Simulation summary

1. Mg₃Zn₂Cu (Cmmm, no. 65), in the Mg₃Au₂Cu lattice: DFT-r2SCAN (remark: without LO-TO splitting) highest zone-center phonon 271 cm-1
2. Cs2HgClBr3 (Immm): DFT-PBEsol (remark: without LO-TO splitting) highest zone-center phonon 186 cm-1